Within PBEsol, orthorhombic In2GaTe2Se (space group Immm, orthorhombic) is found to have a density of states N(E) averaged over approximately EF ± 0.2 eV of 0.356 states/eV per atom.